{"compound": "ZrPt6Ga", "space_group": "P4/mmm", "method": "DFT (r2SCAN)", "Fermi-level density of states [per eV per atom]": 0.50}
{"compound": "C27H26O5S", "space_group": "P1", "method": "r2SCAN+rVV10", "enthalpy of formation [eV per atom]": -0.15}
{"compound": "SrPdIn2Sn intermetallic", "space_group": "I4mm, No. 107", "method": "DFT (r2SCAN)", "CIELAB lightness L*": 82, "CIELAB red-green coordinate a*": 1, "yellowness (b*)": 1, "C*": 1}
{"compound": "MgPd4PtSb", "space_group": "P4/mmm", "method": "DFT (r2SCAN)", "⟨V_Bader⟩(Mg) [Å³]": 5.3, "⟨V_Bader⟩(Pd) [Å³]": 18.4, "⟨V_Bader⟩(Pt) [Å³]": 21.0, "⟨V_Bader⟩(Sb) [Å³]": 18.3}
{"compound": "Ni2Zn3 intermetallic", "space_group": "P4/mmm, No. 123", "method": "DFT (r2SCAN)", "ρ × λ (worst axis) [×10⁻¹⁶ Ω m²]": 15.7}
{"compound": "CdLa2O2Se2", "space_group": "P42/nmc, No. 137", "method": "DFT (r2SCAN)", "electron eff. mass (ab plane) [mₑ]": 0.32, "electron effective mass along [001] [mₑ]": 0.50}
{"compound": "Sc2Mg5Zr intermetallic", "space_group": "Amm2, No. 38", "method": "DFT (r2SCAN)", "largest sphere-integrated spin magnetisation [μB]": 0.38}
{"compound": "ThRh2Si2", "space_group": "I4/mmm", "method": "DFT (r2SCAN)", "Fermi-level density of states [per eV per atom]": 0.54}
{"compound": "ScMgSn4 intermetallic", "space_group": "I4/mcm, No. 140", "method": "DFT (r2SCAN)", "C_abs/V of a small sphere in water (400–700 nm) [μm²/μm³]": 13, "C_abs/V of a small sphere in water (700–1350 nm) [μm²/μm³]": 4.1}
{"compound": "Fr2Mg2Te3", "space_group": "C2/m", "method": "r2SCAN+rVV10", "energy above hull (E_hull) [meV atom⁻¹]": 39, "crystallographic density Dx [g/cc]": 5.08, "formation energy with SOC [eV per atom]": -1.172}
{"compound": "Ag2CuHgCl6 (silver copper mercury chloride)", "space_group": "P1, No. 1", "method": "hybrid DFT (HSE06)", "theoretical band gap [eV]": 2.05}
{"compound": "AgCu2ZrCl8", "space_group": "P-1", "method": "r2SCAN+rVV10", "shortest Cu–Cl bond length [angstrom]": 2.23, "shortest Zr–Cl bond length [angstrom]": 2.45, "shortest Ag–Cl bond length [angstrom]": 2.64}
{"compound": "La3TiP5 (lanthanum titanium phosphide)", "space_group": "P63/mcm, No. 193", "method": "DFT (r2SCAN)", "size of the Ti NMR quadrupolar coupling CQ [MHz]": 16.3, "highest Ti NQR frequency [MHz]": 3.49}
{"compound": "Na4LiCuF8 (sodium lithium copper fluoride)", "space_group": "Cmmm, No. 65", "method": "DFT (r2SCAN)", "enthalpy of formation [eV per atom]": -2.65}
{"compound": "Bi3Te2Se2", "space_group": "C2/m, No. 12", "method": "r2SCAN+rVV10", "elastic modulus c44 [GPa]": 6.2, "elastic modulus c55 [GPa]": 18.0, "elastic modulus c66 [GPa]": 10.1, "elastic modulus c15 [GPa]": -3.4, "elastic modulus c25 [GPa]": 1.3, "elastic modulus c35 [GPa]": 8.2}
{"compound": "FeRuRh6 intermetallic", "space_group": "P4/mmm, No. 123", "method": "DFT (r2SCAN)", "ωp [eV]": 4.64, "√⟨v_F²⟩ [×10⁵ m/s]": 3.26, "ρλ [×10⁻¹⁶ Ω m²]": 8.59, "plasma frequency along the direction where it is lowest [eV]": 4.58, "ωp,max [eV]": 4.67, "ρλ product along the best axis [×10⁻¹⁶ Ω m²]": 8.18}